1. hexagonal BaRh<sub>3</sub>Cd<sub>2</sub> (P6/mmm, no. 191): r²SCAN calculated E<sub>gap</sub> 0.0 eV
2. post-perovskite NaIrO<sub>3</sub>: r²SCAN density 7.84 g/cm^3, formation energy ΔE<sub>cp</sub> relative to the most competing phases -11 meV per atom, cohesive energy per atom 4.53 eV per atom, density of states at the Fermi level 0.47 per eV per atom
3. orthorhombic NbNi<sub>2</sub>Ir (Pmmn, no. 59), wavelength: 633, thickness: 10: r2SCAN, from the optical spectrum ħω_p (Drude) 2.48 eV
4. Rb₂AgRhI₆ (No. 12), without spin polarization: r2SCAN+rVV10 calculated E<sub>g</sub>^dir 1.13 eV
5. cubic MgTe<sub>3</sub> (Im-3m, no. 229): r2SCAN+rVV10 solar absorptivity of a planar surface 17 %, quasi-static Q<sub>LSPR</sub> (−ε<sub>1</sub>/ε<sub>2</sub>) at 633 nm 7.33, spectral reflectance at 633 nm 93 %, T<sub>vis</sub> (daylight, 10 nm thick film) 71 %, reflectance difference between polarizations at 633 nm 0 points
6. tetragonal LaYBe<sub>4</sub>C<sub>4</sub> (P4/mmm, no. 123): r²SCAN calculated E<sub>gap</sub> 0.0 eV
7. orthorhombic Ba<sub>2</sub>OIF (Cmme, no. 67): r2SCAN+rVV10 density 5.19 g/cm^3, formation energy ΔE<sub>cp</sub> relative to the most competing phases -50 meV per atom, cohesive energy per atom 5.06 eV per atom
8. rhombohedral Ge<sub>2</sub>Te<sub>3</sub>I<sub>4</sub> (R-3m, no. 166): r2SCAN+D4 formation energy -0.2 eV per atom
9. monoclinic Bi<sub>2</sub>InS<sub>4</sub>Cl (C2/m, no. 12): HSE calculated E<sub>gap</sub> 2.4 eV
10. ZnGeClF3 (Pmn21): r²SCAN optical permittivity ε<sub>opt</sub> 2.63
11. orthorhombic PdBr<sub>2</sub>F (Immm, no. 71): HSE06+D3 formation energy -0.6 eV per atom
12. Rb2ZrSF4 (Immm): r2SCAN+rVV10 density 3.66 g/cm^3, formation energy ΔE<sub>cp</sub> relative to the most competing phases 47 meV per atom, cohesive energy per atom 4.98 eV per atom
13. rhombohedral Hf<sub>2</sub>Mo<sub>3</sub>Zn (R-3m, no. 166): r²SCAN Allen-Dynes logarithmic average frequency ω<sub>ln</sub> calculated with the r2SCAN functional 14.4 meV, defect-free London length λ<sub>L</sub> with the r2SCAN functional 49 nm, coherence length ξ of the defect-free superconductor calculated with the r2SCAN functional 39 nm, superconducting gap variation over the Fermi surface (r2SCAN) 46 %, λ⟨ω²⟩ (r2SCAN) 253 meV²
14. orthorhombic Ga<sub>2</sub>GeS<sub>5</sub> (Imm2, no. 44), temperature: 300: Boltzmann equation in PET-MAD, on a structure that the potential relaxed and DFT didn't average lattice thermal conductivity at 300 K from the Boltzmann transport equation with a machine-learned potential 11.09 W/(m K), largest eigenvalue of the κ<sub>l</sub> tensor at 300 K (MLIP + BTE) 22.25 W/(m K), lattice thermal conductivity along the least conductive direction at 300 K (BTE, machine-learned potential) 4.72 W/(m K), lattice thermal conductivity anisotropy ratio κ<sub>max</sub>/κ<sub>min</sub> at 300 K (BTE, machine-learned potential) 4.71, mean phonon thermal conductivity κ<sub>ph</sub> at 300 K for isotopically pure material (Boltzmann transport, machine-learned force field) 11.49 W/(m K), mode-averaged relative phonon linewidth ⟨Γ/ω⟩ (MLFF + BTE, 300 K) 0.9 %
15. monoclinic MgTeO<sub>4</sub> (P2/c, no. 13): HSE calculated E<sub>gap</sub> 3.8 eV
16. Laves phase Ti<sub>2</sub>Ni<sub>3</sub>Si: r²SCAN calculated E<sub>gap</sub> 0.0 eV
17. rhombohedral TlScSe<sub>2</sub> (R-3m, no. 166), temperature: 600, carriers: electrons, doping: 19: AMSET, without screening, in r2SCAN with spin-orbit coupling electron mobility at 600 K (AMSET) 3 cm²/Vs, thermoelectric power from AMSET for 10¹⁹ electrons/cm³ at 600 K -558 μV/K
18. tetragonal Li<sub>3</sub>VS<sub>4</sub> (I-42m, no. 121): DFT-LDA reflectance at a wavelength of 58.4 nm from time-dependent density functional theory 5.6 %, reflectance at a wavelength of 30.4 nm from time-dependent density functional theory 0.05 %, TDDFT absorption depth at 58.4 nm 22.5 nm, TDDFT absorption depth at 30.4 nm 266.4 nm
19. BaCu2Sb2 (P4/nmm): r2SCAN+rVV10 density 7.27 g/cm^3, formation energy ΔE<sub>cp</sub> relative to the most competing phases -15 meV per atom, cohesive energy per atom 3.77 eV per atom, density of states at the Fermi level 0.31 per eV per atom
20. elpasolite K<sub>2</sub>NaVF<sub>6</sub>: r2SCAN+U density 3.10 g/cm^3, formation energy ΔE<sub>cp</sub> relative to the most competing phases -38 meV per atom
21. orthorhombic LiTe (Cmcm, no. 63): r2SCAN+rVV10 plasma energy (minimum over polarisation directions) 0.28 eV, solar absorptivity of a planar surface 54 %, quasi-static Q<sub>LSPR</sub> (−ε<sub>1</sub>/ε<sub>2</sub>) at 633 nm 3.30, spectral reflectance at 633 nm 39 %
22. rhombohedral TlSnF<sub>3</sub> (R3m, no. 160): G₀W₀@r2SCAN (with r2SCAN's spin-orbit coupling added) calculated direct bandgap E<sub>g</sub>,dir (G0W0 with SOC) 4.68 eV, calculated E<sub>g</sub>,dir − E<sub>g</sub> (G0W0+SOC) 0.21 eV
23. trigonal NaLi<sub>2</sub>H<sub>3</sub> (P-3m1, no. 164): r2SCANh cell volume per atom 10 Å³ per atom
24. ErB₂C₂ (P4/mbm): r²SCAN compression modulus 193 GPa
25. rhombohedral Li<sub>2</sub>SrCu<sub>2</sub>P<sub>2</sub> (R-3m, no. 166): r2SCAN+rVV10 net spin moment 0.0 μB/atom
26. cubic Mn<sub>3</sub>GeH (Pm-3m, no. 221): r²SCAN calculated E<sub>gap</sub> 0.0 eV
27. alpha-SnS (Pnma): r²SCAN calculated Kane energy at the minimum direct band gap 2.69 eV, calculated absorption onset relative to the band gap 0.29 eV
28. KCu3Se2 (C2/m): r2SCAN+rVV10 DOS effective mass of electrons m<sub>de</sub> 0.20 mₑ, minimum directional electron effective mass 0.17 mₑ, electron effective mass in the heaviest direction 0.28 mₑ, splitting between the lowest and next conduction bands at the conduction band minimum 0.91 eV, hole DOS mass 2.51 mₑ, lowest hole effective mass in any crystal direction 0.24 mₑ
29. cubic CsAgPdBr<sub>6</sub> (F-43m, no. 216): r2SCAN+rVV10 electric field gradient V<sub>zz</sub> at the Br site 61.65 10²¹ V/m², Br quadrupolar asymmetry parameter η<sub>Q</sub> 0.10, NQR transition frequency ν(⁷⁹Br) 230.45 MHz, ⁷⁹Br quadrupolar coupling constant C<sub>Q</sub> 460.15 MHz
30. NaInTi2O6 (Pmc21): r2SCAN, on the structure from r2SCAN, of the electrons alone, at long wavelengths n (r²SCAN) 2.368, birefringence Δn (r2SCAN) 0.058
31. monoclinic Rb<sub>3</sub>CuTiO<sub>4</sub> (C2/m, no. 12): r²SCAN cell volume per atom 23 Å³ per atom
32. SnGeF4 (Aem2): rev-vdW-DF2 formation energy -2.3 eV per atom